First-principles data

titanium trialuminide (I4/mmm, tetragonal), F bound to the Al vacancy, most favorable of the nonequivalent Al sites, F surrounded by 2 Ti and 2 Al, counting the cost of creating the vacancy, chemical potentials of F from gaseous F2 and of Al from its elemental phase by r2SCAN+rVV10 on rescaled r2SCAN geometries (remark: not checked against measurements) => heat of solution without zero-point correction -0.72 eV, solution energy including r2SCAN zero-point energy -0.71 eV
niobium nitride (P-6m2, hexagonal), Cu incorporated on the N sublattice by optB86b-vdW on r2SCAN geometries (remark: not checked against measurements) => solution energy of Cu relative to bulk Cu and N2 8.13 eV
molybdenum disilicide (I4/mmm, tetragonal), Au incorporated on the Si sublattice by RPBE on r2SCAN geometries (remark: not checked against measurements; may not be converged with the cell's size) => defect formation energy of dissolved Au, chemical potentials fixed by bulk Au and bulk Si 2.60 eV
an extra In atom in amorphous Ta2O5, charge +2, Fermi level at mid-gap, mean over cells' lowest sites by DFT (r2SCAN) (remark: not checked against measurements; a learned potential made the glass) => solution energy referenced to bulk In -0.59 eV, solution energy (atomic In reference) -2.99 eV
an extra La atom in amorphous Ta50Si20N30, relaxed from the largest voids, mean over sites by PBEsol on r2SCAN geometries (remark: not checked against measurements; a learned potential made the glass) => solution energy referenced to bulk La 0.51 eV
trinickel silicide (Pm-3m, cubic), N bound to the Si vacancy, N coordinated by 1 Si and 4 Ni, vacancy formation energy included, N referenced to N2 gas and removed Si to elemental Si by DFT (r2SCAN) (remark: not checked against measurements) => heat of solution without zero-point correction 4.55 eV, dissolution energy including zero-point vibrational energy 4.58 eV
rhodium silicide (Pnma, orthorhombic), O interstitial defect, energetically most favorable site, O supplied by H2O precursor, H2 given off by PBEsol on rescaled r2SCAN geometries (remark: not checked against measurements) => heat of solution without zero-point correction 2.90 eV, solution energy including r2SCAN zero-point energy 2.69 eV
ordinary-density a-SiO2 from a bond-switching model, with one extra Zn atom, charge state q = +2, electron chemical potential at midgap, average over the cells' most stable sites by DFT (r2SCAN) (remark: not checked against measurements; the glass is a bond-switching model) => solution energy referenced to bulk Zn 2.96 eV, solution energy (atomic Zn reference) 1.49 eV